DFT results

Within r2SCAN+rVV10//rev-vdW-DF2, the reaction CH3C(CH2)(CH3)N* → CH3C(CH2)CH3* + N* on W(110) (remark: the same calculation in rev-vdW-DF2 missed its lab check) is found to have an Ea from the adsorbed reactant of 0.73 eV.
An O atom (bonded to 2 In and 1 Ga; 3.15 Å from the defect) at interstitial H (charge -1; as H on metal; nearest metals In at 1.9 Å, In at 1.9 Å, In at 2.8 Å, In at 3.0 Å and In at 3.3 Å) in indium gallium oxide (amorphous, 2 In per 1 Ga) was studied in r2SCAN meta-GGA (remark: such values missed their lab check; a learned potential made the glass; usually not the lowest form at this charge; includes a lasting rearrangement of the glass), where its ¹⁷O quadrupolar coupling constant C_Q equals 5.12 MHz and its asymmetry parameter of the nuclear quadrupole interaction equals 0.77.
Within HSE06 hybrid DFT, tetragonal (P42/nmc) ZrO2 with Y on 3.12% of the cation sites and F on 1.56% of the anion sites (stress-free, one quasi-random Zr31YO63F cell) (remark: not checked against measurements) is found to have a calculated Eg (counting any defect levels) of 5.73 eV.
the reaction 1/2 [Al(N(CH3)2)3]2(g) + 1/3 [CuI]3(g) → Cu(s) + Al(N(CH3)2)2I(g) + CH3NCH2(g) + 1/2 H2(g) was studied in RPBE//rev-vdW-DF2 (remark: this method missed its lab check, putting depositions too far uphill), where its reaction energy without zero-point or thermal corrections equals 0.95 eV, its reaction free energy at 200 °C with each gas at 1 bar equals -0.58 eV, its reaction free energy at 300 °C with each gas at 1 bar equals -0.85 eV and its reaction free energy at 400 °C with each gas at 1 bar equals -1.13 eV.
Within r2SCAN meta-GGA, carbon at the coincidence-lattice interface between Ru(0001) and the O-terminated (0001) face of α-quartz SiO2 (interfacial solute density of one atom per 0.82 nm², 13:4 surface cells in coincidence at 13.9°, SiO2 side strained by -0.9% and -0.9%) (remark: this method missed its lab check; an idealized interface, with no sites tried inside the SiO2; the fracture surfaces are metastable; the bare oxygen-rich face may have a lower form) is found to have a Δ(2γ_int) per solute atom in the Rice-Wang model, solute on the Ru fracture surface (negative = embrittling) of -0.58 eV and a W_sep(segregated) − W_sep(clean), solute on the Ru free surface of -0.11 J m-2.
Within ωB97M-V/SMD//B3LYP-D4, the first transition state in the aqueous cleavage of the Ge-Si bond of Ge(SiH3)F2-SiH3 (a cluster model of SiGe) by HF2⁻ (3 further explicit waters, etchant at 1 mol/L, associative path; at this point: Ge-O forms and 2 H transfers) is found to have a Wiberg bond index of the Ge–Si bond to the leaving group of 0.94, an IAO atomic charge at the Ge centre of 0.93 e, a partial charge on the leaving silicon from intrinsic atomic orbital analysis of 0.43 e and a WBI(Ge–O, forming) of 0.35.
Within B2GP-PLYP-D3(BJ)//ωB97X-D3(BJ), gaseous SiEt(OMe)3 (name: ethyltrimethoxysilane) (remark: not checked against measurements) is found to have an ionisation energy (vertical) of 9.94 eV and an AIE of 8.88 eV.
Within r2SCAN with HSE06 band edges + a hydrogenic model with r2SCAN's band mass, Ge on In's site in InAl7N8 in Cm (an ordered alloy, with chemical potentials relative to the elements of -0.1 eV for Ge and 0 eV for In) (remark: not checked against measurements) is found to have a defect formation energy ΔHD,q (q = 0, EF = EV) of 1.01 eV.
Experimentally, NiAl (Pm-3m) has a formation enthalpy of -120 kJ/mol (B2). Within RPBE on r2SCAN geometries, NiAl in Pm-3m is found to have a formation energy per atom of -0.64 eV per atom.
Within RPBE//rev-vdW-DF2, the reaction TaI* + H* → Ta* + HI* on N-terminated ε-TaN(10-11) (remark: this method puts whole depositions too far uphill) is found to have a reaction energy with each species adsorbed separately of 3.03 eV.
Within ωB97M-V without VV10//ωB97X-D3(BJ), gaseous Cu(NH3) (name: amminecopper) (remark: not checked against measurements) is found to have an electronic contribution to the mean static polarizability of 12.0 Å3.
Zn and Si co-doped wurtzite AlN (8.33% and 8.33% of cation sites, respectively) ((0001) epitaxial film, biaxial strain of -1%, alloy modelled by one Al40Zn4Si4N48 SQS, spatially uniform P reversal passing through hexagonal BN-like layers) was studied in HSE06 on r2SCAN+rVV10 geometries, where its calculated Eg (at the transition state) equals 4.50 eV.